Computed values

Compound  Case  Theory  Remark  log10 of the ratio of the uptake rate on W(110) to that on HfO$_{2}$ at 150 °C  log10 of the ratio of the uptake rate on W(110) to that on HfO$_{2}$ at 250 °C  log10 of the ratio of the uptake rate on W(110) to that on HfO$_{2}$ at 350 °C
bare W(110) versus amorphous HfO2 with 6.7 OH per nm²  initial uptake of tetrakis(dimethylamido)hafnium after the inhibitor benzaldehyde (100 Pa; a full layer wherever it stays), precursor at 10 Pa  transition-state theory on optB88-vdW//r²SCAN+rVV10 (no better than guessing on published processes)  r2SCAN+rVV10 missed its lab check on sticking probabilities; first steps on ideal surfaces, not a film's selectivity; one patch of a glass that a learned potential made; this approach missed its lab check on selectivity; uptake on W(110) may be too high  -4.8  -5.9  -6.7